First-principles data

DFT-PBEsol run on Zn5S2SeTe2 (No. 119) (remark: without LO-TO splitting) finished: highest phonon wavenumber at q = 0 (without LO–TO splitting) = 295 cm^-1
DFT-HSE06 run on Sn4Ag (No. 125), (101) facet, 4.4-Å-thick slab (remark: doubtful) finished: electronic density of states near the Fermi level (within about 0.2 eV) = 0.299 states/eV per atom
DFT-r2SCAN run on SnTiSe4 (No. 13) finished: calculated direct band gap = 0.323 eV
DFT-r2SCAN run on NiRhLaSi2 (No. 119), (100) facet, 8.1-Å-thick slab finished: average nearest-neighbour interatomic distance = 2.437 Å, geometric slab thickness excluding atomic radii = 6.440 Å, minimum interatomic distance = 2.259 Å
DFT-HSE06 run on σ-nickel pyrophosphate (remark: not the ground state) finished: magnetization M = 0.36 Bohr magnetons per atom
DFT-r2SCAN run on Ni3PtSr2Ge4 (No. 115), Sr_i[0] defect, 30-atom supercell finished: electronic density of states near the Fermi level (within about 0.4 eV) = 0.441 states/eV per atom
rev-vdW-DF2 run on Al5Ni3PtCo (No. 99), Hg_Al defect (site 5 of 5), site fraction 1/20 (remark: doubtful: it includes the strain energy of another functional's geometry) finished: substitution energy E_sub = 2.12 eV
DFT-HSE06 run on MnTiO4 (No. 13), (001) facet, 7.3-Å-thick slab (remark: not the ground state) finished: maximum spin magnetic moment on a single atom = 2.699 μB